Ag7 Cu1 in Fm-3m by BEEF-vdW => formation energy 0.04 eV per atom
Bi1 Cu1 P1 Rb5 in R3m by DFT (r2SCAN) => formation energy -0.37 eV per atom
Cd2HgS2Te in I-4m2 by DFT (r2SCAN) => formation energy -0.52 eV per atom
Nb1 Se8 W3 in P-6m2 by r2SCAN+D3(BJ) => formation energy -0.70 eV per atom